With r2SCAN meta-GGA, we obtain for neutral interstitial tungsten (W_i) in wolframite-type zinc tungstate (24-atom cell, μi = μi(pure element)) (remark: doubtful: it includes the strain energy of another functional's geometry) a formation energy of 4.13 eV.